DFT results

- NiAsO3 (P-31m): hybrid DFT (HSE06) net magnetic moment μ 0.00 Bohr magnetons per atom
- Ca2ZrO4 (Pbam): r2SCAN+rVV10 net magnetic moment μ 0.00 Bohr magnetons per atom
- D022 TaAl3: DFT (r2SCAN) net magnetic moment μ 0.00 Bohr magnetons per atom
- Sr(SCN)2 (C2/c): DFT (r2SCAN) net magnetic moment μ 0.00 Bohr magnetons per atom
- Fe3Co4Al (P4/mmm): DFT (r2SCAN) net magnetic moment μ 1.87 Bohr magnetons per atom
- ZrTiNi2H6 (Amm2): DFT (r2SCAN) net magnetic moment μ 0.00 Bohr magnetons per atom
- Cs2Te2 (P63/mmc): DFT (r2SCAN) net magnetic moment μ 0.00 Bohr magnetons per atom
- Ba3MoN4 (Pbca): DFT (r2SCAN) net magnetic moment μ 0.00 Bohr magnetons per atom